First-principles data

IrMn4Zr5 [P4/mmm]
functional: r²SCAN
unscreened free-carrier plasma energy ħω_p: 2.45 eV
smallest principal value of unscreened ħω_p: 0.91 eV
energy of the lowest-lying plasmon: 14.75 eV
Q_LSP (−ε′/ε″) at 633 nm: 0.16
total solar absorptance of an opaque surface: 40 %
visible light transmittance of a 10 nm film: 19 %

PtRh2Y3Zn3 [P-62m]
functional: r²SCAN
unscreened free-carrier plasma energy ħω_p: 3.98 eV
smallest principal value of unscreened ħω_p: 3.53 eV
energy of the lowest-lying plasmon: 12.69 eV
Q_LSP (−ε′/ε″) at 633 nm: 0.14
total solar absorptance of an opaque surface: 38 %
visible light transmittance of a 10 nm film: 25 %

Mg7Pd2Zn [P3m1]
functional: r²SCAN
unscreened free-carrier plasma energy ħω_p: 6.11 eV
smallest principal value of unscreened ħω_p: 5.73 eV
energy of the lowest-lying plasmon: 10.32 eV
Q_LSP (−ε′/ε″) at 633 nm: 0.89
total solar absorptance of an opaque surface: 20 %
visible light transmittance of a 10 nm film: 28 %

Ba2In6PtRh [Immm]
functional: r²SCAN
unscreened free-carrier plasma energy ħω_p: 2.50 eV
energy of the lowest-lying plasmon: 10.72 eV
Q_LSP (−ε′/ε″) at 633 nm: 0.03
total solar absorptance of an opaque surface: 43 %
visible light transmittance of a 10 nm film: 20 %
energy width ΔE of the hyperbolic window: 0.00 eV

AgSbSe4Sn2 [P2/m]
functional: r2SCAN+rVV10
unscreened free-carrier plasma energy ħω_p: 1.93 eV
smallest principal value of unscreened ħω_p: 1.47 eV
energy of the lowest-lying plasmon: 15.85 eV
Q_LSP (−ε′/ε″) at 633 nm: 0.15
total solar absorptance of an opaque surface: 40 %
visible light transmittance of a 10 nm film: 19 %

AsC2SnTa4 [P-6m2]
functional: r²SCAN
unscreened free-carrier plasma energy ħω_p: 4.95 eV
smallest principal value of unscreened ħω_p: 3.72 eV
energy of the lowest-lying plasmon: 21.34 eV
Q_LSP (−ε′/ε″) at 633 nm: 0.01
total solar absorptance of an opaque surface: 41 %
visible light transmittance of a 10 nm film: 24 %

BaGa3Zn [I4mm]
functional: r²SCAN
unscreened free-carrier plasma energy ħω_p: 5.49 eV
smallest principal value of unscreened ħω_p: 4.32 eV
energy of the lowest-lying plasmon: 11.52 eV
Q_LSP (−ε′/ε″) at 633 nm: 0.17
total solar absorptance of an opaque surface: 39 %
visible light transmittance of a 10 nm film: 23 %

CoGe3Sc [Cmmm]
functional: r²SCAN
unscreened free-carrier plasma energy ħω_p: 3.76 eV
smallest principal value of unscreened ħω_p: 2.70 eV
energy of the lowest-lying plasmon: 17.27 eV
total solar absorptance of an opaque surface: 50 %
visible light transmittance of a 10 nm film: 21 %
energy width ΔE of the hyperbolic window: 0.00 eV

Co3Si4 [Pnma]
functional: r²SCAN
unscreened free-carrier plasma energy ħω_p: 3.05 eV
smallest principal value of unscreened ħω_p: 1.89 eV
energy of the lowest-lying plasmon: 20.77 eV
total solar absorptance of an opaque surface: 53 %
visible light transmittance of a 10 nm film: 25 %
energy width ΔE of the hyperbolic window: 0.08 eV

Ca2GaSi3 [Imm2]
functional: r²SCAN
unscreened free-carrier plasma energy ħω_p: 4.29 eV
smallest principal value of unscreened ħω_p: 3.55 eV
energy of the lowest-lying plasmon: 14.40 eV
Q_LSP (−ε′/ε″) at 633 nm: 0.07
total solar absorptance of an opaque surface: 47 %
visible light transmittance of a 10 nm film: 41 %

BIr3Mg3Zn2 [P-62m]
functional: r²SCAN
unscreened free-carrier plasma energy ħω_p: 3.72 eV
smallest principal value of unscreened ħω_p: 3.53 eV
energy of the lowest-lying plasmon: 0.91 eV
onset of interband transitions: 0.86 eV
transparency bandwidth above the plasmon resonance: 0.00 eV
total solar absorptance of an opaque surface: 49 %

GaPt2Sr2 [C2/c]
functional: r²SCAN
unscreened free-carrier plasma energy ħω_p: 2.22 eV
smallest principal value of unscreened ħω_p: 1.71 eV
energy of the lowest-lying plasmon: 11.53 eV
Q_LSP (−ε′/ε″) at 633 nm: 0.08
total solar absorptance of an opaque surface: 45 %
visible light transmittance of a 10 nm film: 31 %

Cr2Si2Sm [I4/mmm]
functional: r²SCAN
unscreened free-carrier plasma energy ħω_p: 3.06 eV
smallest principal value of unscreened ħω_p: 2.65 eV
energy of the lowest-lying plasmon: 16.55 eV
total solar absorptance of an opaque surface: 52 %
visible light transmittance of a 10 nm film: 22 %
energy width ΔE of the hyperbolic window: 0.00 eV

Zr2Au [C2/m]
functional: r²SCAN
unscreened free-carrier plasma energy ħω_p: 3.29 eV
smallest principal value of unscreened ħω_p: 3.00 eV
energy of the lowest-lying plasmon: 13.61 eV
Q_LSP (−ε′/ε″) at 633 nm: 0.08
total solar absorptance of an opaque surface: 41 %
visible light transmittance of a 10 nm film: 22 %

Ga4La2Pd3Sc [P-4m2]
functional: r²SCAN
unscreened free-carrier plasma energy ħω_p: 3.82 eV
smallest principal value of unscreened ħω_p: 1.89 eV
energy of the lowest-lying plasmon: 13.08 eV
Q_LSP (−ε′/ε″) at 633 nm: 0.67
total solar absorptance of an opaque surface: 37 %
visible light transmittance of a 10 nm film: 34 %

Al3IrSr2 [P63/mmc]
functional: r²SCAN
unscreened free-carrier plasma energy ħω_p: 3.18 eV
smallest principal value of unscreened ħω_p: 2.67 eV
energy of the lowest-lying plasmon: 13.37 eV
total solar absorptance of an opaque surface: 49 %
visible light transmittance of a 10 nm film: 24 %
energy width ΔE of the hyperbolic window: 0.00 eV

Ag2Ga13 [R-3m]
functional: r²SCAN
unscreened free-carrier plasma energy ħω_p: 5.40 eV
smallest principal value of unscreened ħω_p: 4.19 eV
energy of the lowest-lying plasmon: 13.17 eV
Q_LSP (−ε′/ε″) at 633 nm: 0.54
total solar absorptance of an opaque surface: 25 %
visible light transmittance of a 10 nm film: 10 %

Ca3Ag4Ga2 [C2/m]
functional: r²SCAN
unscreened free-carrier plasma energy ħω_p: 3.50 eV
smallest principal value of unscreened ħω_p: 2.66 eV
energy of the lowest-lying plasmon: 10.79 eV
Q_LSP (−ε′/ε″) at 633 nm: 0.66
total solar absorptance of an opaque surface: 31 %
visible light transmittance of a 10 nm film: 29 %

GeIr4La2Sb3 [P-4m2]
functional: r²SCAN
unscreened free-carrier plasma energy ħω_p: 3.51 eV
smallest principal value of unscreened ħω_p: 2.28 eV
energy of the lowest-lying plasmon: 16.30 eV
total solar absorptance of an opaque surface: 50 %
visible light transmittance of a 10 nm film: 33 %
energy width ΔE of the hyperbolic window: 0.00 eV

Cu6MgS6 [R-3m]
functional: r²SCAN
unscreened free-carrier plasma energy ħω_p: 2.79 eV
smallest principal value of unscreened ħω_p: 1.07 eV
energy of the lowest-lying plasmon: 1.63 eV
transparency bandwidth above the plasmon resonance: 0.35 eV
total solar absorptance of an opaque surface: 64 %
visible light transmittance of a 10 nm film: 75 %

CuN4Ti6 [Cmcm]
functional: r²SCAN
unscreened free-carrier plasma energy ħω_p: 2.70 eV
smallest principal value of unscreened ħω_p: 2.39 eV
energy of the lowest-lying plasmon: 13.96 eV
Q_LSP (−ε′/ε″) at 633 nm: 0.19
total solar absorptance of an opaque surface: 42 %
visible light transmittance of a 10 nm film: 28 %

Ag2La8Sn [C2/m]
functional: r²SCAN
unscreened free-carrier plasma energy ħω_p: 2.45 eV
smallest principal value of unscreened ħω_p: 1.94 eV
energy of the lowest-lying plasmon: 10.69 eV
Q_LSP (−ε′/ε″) at 633 nm: 0.53
total solar absorptance of an opaque surface: 34 %
visible light transmittance of a 10 nm film: 26 %

SrAuAl [P-6m2]
functional: r²SCAN
unscreened free-carrier plasma energy ħω_p: 5.56 eV
smallest principal value of unscreened ħω_p: 4.94 eV
energy of the lowest-lying plasmon: 3.43 eV
transparency bandwidth above the plasmon resonance: 0.00 eV
Q_LSP (−ε′/ε″) at 633 nm: 1.3
total solar absorptance of an opaque surface: 30 %

Ga2NbZn [P4/mmm]
functional: r²SCAN
unscreened free-carrier plasma energy ħω_p: 6.06 eV
energy of the lowest-lying plasmon: 15.82 eV
total solar absorptance of an opaque surface: 43 %
visible light transmittance of a 10 nm film: 31 %
energy width ΔE of the hyperbolic window: 0.00 eV
mean ε2 over 800–2500 nm (interband only, no Drude term): 22